Simulation summary

## CH3OH* dissociation into CH3O* + H* on the Rh(111) surface at an acac coverage of 1.9 nm⁻², 1.57 nm² cell, acac: acetylacetonate
harmonic transition-state theory on RPBE//rev-vdW-DF2 results
remark: the barrier may be too high, as the path starts above the reactants' lowest state; any barrier to entering the layer is left out
base-10 logarithm of the reaction probability per incident gas molecule at 300 °C, if not blocked by the layer: -12.8

## the reaction SiH4* → SiH3* + H* on Si-terminated IrSi(011) (axes b < a < c) precovered with 8.9 Cl per nm², 1.57 nm² cell
harmonic transition-state theory on optB88-vdW//rev-vdW-DF2 results
remark: the same calculation in rev-vdW-DF2 missed its lab check on clean surfaces' barriers; any barrier to entering the layer is left out
base-10 logarithm of the reaction probability per incident gas molecule at 300 °C, if not blocked by the layer: -6.3

## AlI3* dissociation into AlI2* and I* on Al-terminated Al3Ta(110) with 17.9 preadsorbed Ta atoms per nm², 1.4 nm² surface supercell
harmonic transition-state theory on RPBE//rev-vdW-DF2 results
remark: may be too fast, as any rise to the separated fragments isn't counted; further bonds break past the saddle
log10 of the reactive sticking probability at 300 °C: 0.0

## the reaction HCOOH* → CHOH* + O* on Mo(321) precovered with 7.2 Cl per nm², 1.11 nm² cell
harmonic transition-state theory on RPBE//rev-vdW-DF2 results
remark: the layer rearranges into a higher form than its reference, and a lower one may exist; any barrier to entering the layer is left out
base-10 logarithm of the reaction probability per incident gas molecule at 300 °C, if not blocked by the layer: -11.6

## AlCl3* → AlCl2* + Cl* step on an Al3Sc(111) slab with Al/Sc termination and 2.5 acac per nm² already adsorbed, 2.03 nm² cell, acac: acetylacetonate
harmonic transition-state theory on r2SCAN+rVV10//rev-vdW-DF2 results
remark: the same calculation in rev-vdW-DF2 missed its lab check on clean surfaces' barriers; the barrier may be too high, as the path starts above the reactants' lowest state; may be too fast, as any rise to the separated fragments isn't counted
base-10 logarithm of the reaction probability per incident gas molecule at 300 °C, if not blocked by the layer: 0.0

## MoOCl4* dissociation into MoCl4* and O* on Si-terminated Mo3Si(110) with 14.8 preadsorbed H atoms per nm², 1.35 nm² surface supercell
harmonic transition-state theory on optB88-vdW//rev-vdW-DF2 results
remark: the same calculation in rev-vdW-DF2 missed its lab check on clean surfaces' barriers; the saddle has no imaginary mode on a rigid slab; the layer rearranges into a higher form than its reference, and a lower one may exist; any barrier to entering the layer is left out; the saddle is mainly another motion than the bond's breaking; may be too fast, as any rise to the separated fragments isn't counted
base-10 logarithm of the reaction probability per incident gas molecule at 300 °C, if not blocked by the layer: 0.0

## CH3CH(CH3)OH(a) → CH3CH(CH2)OH(a) + H(a) on Ir(111) precovered with 1.9 hexafluoroacetylacetonato ligands/nm², 1.61 nm² cell, hfac: hexafluoroacetylacetonate
harmonic transition-state theory on RPBE//rev-vdW-DF2 results
remark: any barrier to entering the layer is left out; may be too fast, as any rise to the separated fragments isn't counted
base-10 logarithm of the reaction probability per incident gas molecule at 300 °C, if not blocked by the layer: -18.0

## reaction Ni(tmeda)Cl2* → NiCl2* + tmeda* on Al/Ni-terminated NiAl(110) precovered with 7.3 CH3 per nm², 1.64 nm² cell, tmeda: tetramethylethylenediamine
harmonic transition-state theory on RPBE//rev-vdW-DF2 results
remark: any barrier to entering the layer is left out; DFT didn't follow the whole path; may be too fast, as any rise to the separated fragments isn't counted; may be bound too weakly, as this method favours another spin
base-10 logarithm of the reaction probability per incident gas molecule at 300 °C, if not blocked by the layer: -20.3

## SiH2I2(ads) → SiH2I(ads) + I(ads) on Si-terminated TaSi2(10-12), CH3O-precovered at 7.9 nm⁻², 1.53 nm² surface supercell
harmonic transition-state theory on rev-vdW-DF2 results
remark: this method missed its lab check on clean surfaces' barriers; the layer has a lower arrangement that the search missed; the surface itself rearranges; counts from the reactant's rearranged layer; the top may be too high, as its layer is in a higher form than the reactant's; the search may have missed a lower arrangement of the layer; may include a further rebuilding of the surface; the barrier may be far too high, as the top wasn't joined to the reactant; no saddle, as the path falls straight to the products; further bonds break past the saddle
base-10 logarithm of the reaction probability per incident gas molecule at 300 °C, if not blocked by the layer: -12.7

## reaction Cu(hfac)2* → Cu(hfac)* + hfac* on Al/Cu-terminated θ-CuAl2(101), hfac: hexafluoroacetylacetonate
harmonic transition-state theory on r2SCAN+rVV10//rev-vdW-DF2 results
remark: the same calculation in rev-vdW-DF2 missed its lab check on barriers; the program warned about an electronic state; it probably has a faster way to split; no saddle was found on the path; further bonds break past the saddle
log10 of the reactive sticking probability at 300 °C: 0.0

## the reaction Si3H8* → SiH3SiH2* + SiH3* on Si-terminated PtSi(011) (axes b < a < c) precovered with 15.8 Si per nm², 1.58 nm² cell
harmonic transition-state theory on RPBE//rev-vdW-DF2 results
remark: the search may have missed a lower arrangement of the layer
log10 of the reactive sticking probability at 300 °C: -17.2

## Ru(dmbd)(CO)3* → Ru(CH3C(CH)C(CH2)CH3)(CO)3* + H* step on a ruthenium(10-15) surface precovered with 5.9 CO per nm², 1.69 nm² cell, dmbd: 2,3-dimethylbutadiene
harmonic transition-state theory on rev-vdW-DF2 results
remark: this method missed its lab check on clean surfaces' barriers; any barrier to entering the layer is left out; may be too fast, as any rise to the separated fragments isn't counted
base-10 logarithm of the reaction probability per incident gas molecule at 300 °C, if not blocked by the layer: 0.0

## reaction Ti(N(CH3)2)4* → Ti(CH3NCH2)(N(CH3)2)3* + H* on Si-terminated C54-TiSi2(111) precovered with 5.5 I per nm², 1.82 nm² surface supercell
harmonic transition-state theory on rev-vdW-DF2 results
remark: this method missed its lab check on clean surfaces' barriers; the barrier may be too high, as the path starts above the reactants' lowest state; any barrier to entering the layer is left out; may be too fast, as any rise to the separated fragments isn't counted
base-10 logarithm of the reaction probability per incident gas molecule at 300 °C, if not blocked by the layer: -6.4

## Si2Cl6* dissociation into SiCl2SiCl3* and Cl* on Si-terminated NbSi2(10-12) with 5.2 preadsorbed I atoms per nm², 1.53 nm² surface supercell
harmonic transition-state theory on RPBE//rev-vdW-DF2 results
remark: DFT didn't follow the whole path; may be too fast, as any rise to the separated fragments isn't counted
base-10 logarithm of the reaction probability per incident gas molecule at 300 °C, if not blocked by the layer: -26.9

## SiHCl3* scission to SiCl3* + H* over Ni-terminated δ-phase Ni2Si (100) (lattice axes b < a < c) carrying 5.7 preadsorbed CO per nm², 1.05 nm² surface supercell
harmonic transition-state theory on optB88-vdW//rev-vdW-DF2 results
remark: the same calculation in rev-vdW-DF2 missed its lab check on clean surfaces' barriers; the layer rearranges into a higher form than its reference, and a lower one may exist; may be too fast, as any rise to the separated fragments isn't counted
base-10 logarithm of the reaction probability per incident gas molecule at 300 °C, if not blocked by the layer: 0.0

## the reaction Si2H6* → 2 SiH3* on Si-terminated tetragonal MoSi2(112) precovered with 16.9 F per nm², 1.24 nm² cell
harmonic transition-state theory on rev-vdW-DF2 results
remark: this method missed its lab check on clean surfaces' barriers; the layer has a lower arrangement that the search missed; the surface itself rearranges; the layer rearranges into a higher form than its reference, and a lower one may exist; may include a further rebuilding of the surface; only an estimate, as no saddle converged
base-10 logarithm of the reaction probability per incident gas molecule at 300 °C, if not blocked by the layer: -34.1

## reaction RuCp2* → Ru(Cp)* + (Cp)* on Al-terminated RuAl(100) precovered with 2.5 (Cp) per nm², 1.61 nm² surface supercell
harmonic transition-state theory on RPBE//rev-vdW-DF2 results
remark: only an estimate, as no saddle converged; may be too fast, as any rise to the separated fragments isn't counted
base-10 logarithm of the reaction probability per incident gas molecule at 300 °C, if not blocked by the layer: -39.2

## Co(CH2CHCH2)(CO)3* → Co(CH2CHCH2)(CO)2* + CO* on CH2CHCH2-precovered (2.6 nm⁻²) Co/Si-terminated CoSi(100), 1.56 nm² surface supercell
harmonic transition-state theory on rev-vdW-DF2 results
remark: this method missed its lab check on clean surfaces' barriers; the barrier may be too high, as the path starts above the reactants' lowest state; any barrier to entering the layer is left out; may be too fast, as any rise to the separated fragments isn't counted
base-10 logarithm of the reaction probability per incident gas molecule at 300 °C, if not blocked by the layer: -1.4

## bond scission RuF5* → RuF4* + F* on Ru/Si-terminated CsCl-structure RuSi(110) bearing 7.2 coadsorbed CH3 per nm², 0.97 nm² surface supercell
harmonic transition-state theory on r2SCAN+rVV10//rev-vdW-DF2 results
remark: the same calculation in rev-vdW-DF2 missed its lab check on clean surfaces' barriers; the saddle has no imaginary mode on a rigid slab; the surface itself rearranges; the layer rearranges into a higher form than its reference, and a lower one may exist; the saddle is mainly another motion than the bond's breaking; may be too fast, as any rise to the separated fragments isn't counted
base-10 logarithm of the reaction probability per incident gas molecule at 300 °C, if not blocked by the layer: 0.0

## F loss from adsorbed IrF6 to give IrF5* and F* on Al/Ir-terminated IrAl(110) with 3.9 atoms/nm² of predeposited Al, 1.02 nm² surface supercell
harmonic transition-state theory on r2SCAN+rVV10//rev-vdW-DF2 results
remark: the same calculation in rev-vdW-DF2 missed its lab check on clean surfaces' barriers; only an estimate, as no saddle converged; may be too fast, as any rise to the separated fragments isn't counted
log10 of the reactive sticking probability at 300 °C: 0.0

## Co(CO)3(NO)* dissociation to Co(CO)2(NO)* and CO* on Al–Co-terminated CoAl(110) with an adlayer of 14.3 Al atoms nm⁻², 0.91 nm² surface supercell
harmonic transition-state theory on optB88-vdW//rev-vdW-DF2 results
remark: the same calculation in rev-vdW-DF2 missed its lab check on clean surfaces' barriers; the surface itself rearranges; only an estimate, as no saddle converged; may be too fast, as any rise to the separated fragments isn't counted
log10 of the reactive sticking probability at 300 °C: 0.0